Formula, Space group, System, Functional, Remark, Result
(10-17)-oriented YScN2 surface, R-3m, "outermost layer a half layer of Y, subsurface N, from the bulk band edges", DFT (r2SCAN), -, electron affinity 2.31 eV
(11-1)-oriented ZnGa2VO6 surface, C2/c, "outermost layer ZnO, subsurface Ga, from the bulk band edges", r2SCAN+U, -, electron affinity 4.97 eV
(100)-oriented PNF2 surface, Cmc21, "outermost layer F, subsurface PN, from the bulk band edges", hybrid DFT (HSE06), -, ionization energy 8.56 eV
(100)-oriented K2NaTlF6 surface, Fm-3m, "outermost layer a half layer of K2F2, subsurface NaTlF4, from the bulk band edges", DFT (r2SCAN), -, ionization energy 7.28 eV
orthorhombic yttrium fluoride, -, lanthanum dopant on an yttrium site, r2SCAN with HSE06 band edges, -, unpaired electron number in the q = 0 state 0.00; unpaired electron number in the q = -1 state 1
o-hafnium oxide, Pca21, defect pair of a tantalum dopant on a hafnium site and a silicon dopant on a hafnium site, hybrid DFT (HSE06), -, "E_b (E_F = E_v + E_g/2, positive if bound) 0.35 eV; E_b (neutral pair from neutral constituents, positive if bound) 0.13 eV"
PbAs2O6, P-31m, "chlorine dopant on an oxygen site, at the chemical potential limit most favorable to the defect", r2SCAN with HSE06 band edges, further charges may be stable, "defect formation energy ΔH_D,q (q = +1, E_F = E_V) 0.47 eV; defect formation energy ΔH_D,q (q = 0, E_F = E_V) 3.36 eV; defect formation energy ΔH_D,q (q = -1, E_F = E_V) 5.81 eV"
palladium(II) disulfate (PdS2O7), P21/c, "(12-1) surface, outermost layer a half layer of O, subsurface 2 O, a half layer of O and SO2", DFT (r2SCAN), -, out-of-plane displacement of outer oxygen atoms (positive away from the slab centre) 0.08 angstrom
(111)-oriented TiW3N4 surface, Pm-3m, "outermost layer N (out of 4 N), subsurface TiW3 and, on the other side, outermost layer 3 N (out of 4 N), subsurface TiW3", DFT (r2SCAN), -, average tensile surface stress (τ_11 + τ_22)/2 3.7 N/m
(001)-oriented Bi3SbS6 surface, P21/m, "outermost layer S, subsurface Bi, from the bulk band edges", hybrid DFT (HSE06), -, ionization energy 5.73 eV
(10-14)-oriented NaVSe2 surface, R-3m, "outermost layer Se, subsurface NaV", DFT (r2SCAN), -, surface energy 0.37 J/m2
(110)-oriented MnTi2O4 surface, I41/a, "outermost layer Mn, subsurface O, from the bulk band edges", hybrid DFT (HSE06), -, electron affinity 3.00 eV
Sr4Se3S, P4/mmm, "bromine dopant on a selenium site, 1c site (0.5, 0.5, 0)", r2SCAN+rVV10 with HSE06 band edges, -, trap level E_t − E_v (1+/0) 3.05 eV; trap depth E_c − E_t (1+/0) 0.05 eV
barium digermanate (BaGe2O5), Cmce, "barium-site vacancy, at the chemical potential limit most favorable to the defect", r2SCAN with HSE06 band edges, -, defect formation energy E^f for a mid-gap Fermi level 2.14 eV
SrYF5, C2/c, "fluorine interstitial, at the chemical potential limit most favorable to the defect", r2SCAN with HSE06 band edges, -, defect formation energy E^f for a mid-gap Fermi level -0.51 eV
(001)-oriented NdPt surface, Pnma, "outermost layer NdPt, subsurface NdPt", DFT (r2SCAN), -, out-of-plane displacement of outer platinum atoms (positive away from the slab centre) -0.21 angstrom; out-of-plane displacement of outer neodymium atoms (positive away from the slab centre) -0.10 angstrom
NaDySe2, R-3m, selenium interstitial, r2SCAN+rVV10 with HSE06 band edges, further charges may be stable; 4f levels left out, trap level E_t − E_v (2+/0) 0.32 eV; trap depth E_c − E_t (2+/0) 2.30 eV; trap level E_t − E_v (0/2−) 2.54 eV; trap depth E_c − E_t (0/2−) 0.07 eV
cassiterite (tin dioxide), -, defect pair of an aluminum dopant on a tin site and an aluminum dopant on a tin site, hybrid DFT (HSE06), -, "E_b (p-type limit, E_F = E_v, positive if bound) 0.07 eV; E_b (E_F = E_v + E_g/2, positive if bound) -0.30 eV; E_b (n-type limit, E_F = E_c, positive if bound) -0.44 eV; E_b (neutral pair from neutral constituents, positive if bound) 0.26 eV"
hexagonal La2O3, P-3m1, "C on O's site, site 1a at 0 0 0", hybrid DFT (HSE06), further charges may be stable, trap level E_t − E_v (4+/2+) 2.62 eV; trap depth E_c − E_t (4+/2+) 2.66 eV; trap level E_t − E_v (2+/0) 3.00 eV; trap depth E_c − E_t (2+/0) 2.29 eV; trap level E_t − E_v (0/1−) 3.03 eV; trap depth E_c − E_t (0/1−) 2.25 eV
Nb3SeBr6Cl, P3m1, -, r2SCAN+rVV10, -, E_exf 16.3 meV/Å²; per-atom exfoliation energy 64 meV atom⁻¹; electrostatic potential step across the monolayer 0.67 eV; layer thickness between outermost atomic planes 3.59 angstrom; layer strain upon isolation from the bulk 0.0 %
SrSn3Sb4, Pnma, "neutral Sn vacancy, site 4c at 0.46 0.25 0.85, Sn-rich", r2SCAN+rVV10, ends as Sb on Sn's site beside a vacancy of Sb, unrelaxed defect formation energy 3.25 eV
strontium cyanate (SrC2O2N2), R3c, "nitrogen-site vacancy, Wyckoff position 18b at (0.04, 0.13, 0.38)", r2SCAN with HSE06 band edges, -, "ZPL position for hole capture by a center of charge 0 2.93 eV; lattice reorganization energy λ (h⁺ capture, initial q = 0) 1.07 eV; average phonon energy for hole capture in charge state 0 130 meV; ΔE_b (classical, nonradiative hole capture, q = 0) 0.81 eV; emission peak energy for radiative hole capture in charge state 0 1.86 eV; spectral width of the emission at room temperature (h⁺ capture, initial q = 0) 0.88 eV"
Ca4TiN4, P-1, "titanium-on-calcium antisite defect, crystallographic site 2i, (x, y, z) = (0.26, 0.77, 0.52)", DD-RSH-CAM, further charges may be stable, trap level E_t − E_v (2+/1+) 2.37 eV; trap depth E_c − E_t (2+/1+) 0.47 eV
BaPr2Sc2O7, P42/mnm, lanthanum dopant on a barium site, r2SCAN with HSE06 band edges, further charges may be stable, unpaired electron number in the q = +1 state 0.00; unpaired electron number in the q = 0 state 1
BaPTe3, P21/c, "single Ba ↔ Te site swap, charge: 0", r2SCAN+rVV10, "ends as another defect, in which an exchanged atom lies far from the site that it was given", antisite pair formation energy (nearby sites) 2.75 eV
(001)-oriented Sr4As2O surface, I4/mmm, "outermost layer Sr, subsurface As", r2SCAN+rVV10, -, E_SS − E_V (filled surface states) 0.32 eV; isotropic surface stress f (tensile positive) 1.0 N/m
weberite-type La3TaO7, Cmcm, "neutral Ta vacancy, Ta-rich", DFT (r2SCAN), -, unrelaxed defect formation energy 19.73 eV; Δμ_tot 3 Bohr magnetons
Pb4O(BO3)(PO4), P21/c, "lead-site vacancy, crystallographic site 4e, x/a = 0.27, y/b = 0.51, z/c = 0.77", r2SCAN with HSE06 band edges, further charges may be stable, "ZPL position for hole capture by a center of charge -3 3.69 eV; lattice reorganization energy λ (h⁺ capture, initial q = -3) 1.37 eV; average phonon energy for hole capture in charge state -3 28 meV; ΔE_b (classical, nonradiative hole capture, q = -3) 0.98 eV; emission peak energy for radiative hole capture in charge state -3 2.32 eV; spectral width of the emission at room temperature (h⁺ capture, initial q = -3) 0.66 eV"
(110)-oriented AuSc3O6 surface, P-1, "outermost layer O, subsurface O and O", DFT (r2SCAN), -, surface energy 0.85 J/m2
(0001)-oriented YAgSn surface, P63mc, "outermost layer Ag, subsurface Sn and, on the other side, outermost layer Y, subsurface Sn", DFT (r2SCAN), -, mean surface energy γ 1.36 J/m2; average tensile surface stress (τ_11 + τ_22)/2 0.3 N/m
(111)-oriented Ag2CdGeTeSe3 surface, Cm, "outermost layer Se, subsurface Ge, Se and Ag, from the bulk band edges", hybrid DFT (HSE06), -, ionization energy 5.56 eV
β-gallium oxide, -, "interstitial titanium diffusion, doubly positive", DFT (r2SCAN), "In r2SCAN a form with the displaced host atom further from the guest, or the host further rearranged, lies up to 0.2 eV below the lowest compact form; In r2SCAN, at the highest saddle, a mostly filled level lies 0.21 eV above the host's conduction edge, so with that method's gap the defect may not hold this charge there; The program warned of excitonic_instability at the lowest form or on the highest hop, so an electronic state may not be the lowest; At the highest saddle the closed shell isn't the lowest electronic state; this method missed its lab check", barrier height for migration in the [0 0 1] direction 1.23 eV